First-principles data

Task: estimate the PBE0-D3(BJ) result for the gas-phase reaction GeBr4 → GeBr3 + Br.
Answer: BDE at 298 K 291.0 kJ/mol and entropy change of the reaction at 298 K and 1 bar 154 J/(mol K)